Calculated properties

formula, space group, functional, remark, elastic Debye temperature θD [K]
orthorhombic TiNiSi, -, GGA-PBEsol, -, 619.5
orthorhombic ordered Zr0.5Ti0.5C, "Pmmn, No. 59", HSE06, -, 819.2
monoclinic K2SnPbF6, "Pm, No. 6", PET-MAD-S 1.6+D3(BJ) (machine-learned potential), -, 172.2
cubic VFe3, "Pm-3m, No. 221", GGA-PBEsol, doubtful, 544.5
hexagonal LaSH, "P-6m2, No. 187", LDA, -, 410.4
hexagonal KIrS2, "P63/mmc, No. 194", GGA-PBEsol, -, 315.0
monoclinic Ta5Pt, "C2/m, No. 12", GGA-PBEsol, -, 278.8
orthorhombic WIr5, "Cmmm, No. 65", GGA-PBEsol, -, 438.9
cubic TiV2Cu, "F-43m, No. 216", GGA-PBEsol, -, 400.2
monoclinic KAgB2O4, "Cm, No. 8", MACE-MPA-0 (machine-learned potential), -, 273.0
V2W, C2/m, GGA-PBEsol, -, 319.6
monoclinic ZrTaVSi6, "P2, No. 3", GGA-PBEsol, -, 621.5
rhombohedral CaMgSe2, "R-3m, No. 166", r²SCAN, -, 354.8
rhombohedral Zr2Pt2PbSi, "R3m, No. 160", GGA-PBEsol, -, 291.6
Cs4ZnSb2, R-3m, GGA-PBEsol, -, 97.86
V2IrCu, P4/mmm, GGA-PBEsol, -, 391.2
orthorhombic K2PdS2, "Cmc21, No. 36", revPBE0, -, 232.2
Be4Zn4S7Se, P3m1, GGA-PBEsol, -, 445.6
tetragonal ordered Cs0.5Li0.5Br, "P4/mmm, No. 123", GGA-PBEsol, -, 144.1
WHfSi2, P21/m, GGA-PBEsol, -, 407.4
orthorhombic Ga5PAs2Sb2, "Imm2, No. 44", PET-OMat-S (machine-learned potential), -, 292.7
tetragonal AgCuAl2S4, "I-4, No. 82", GGA-PBEsol, -, 338.6
trigonal LiYTe2, "P-3m1, No. 164", GGA-PBEsol, -, 235.8
rhombohedral MgSi2, "R-3m, No. 166", r²SCAN, -, 522.1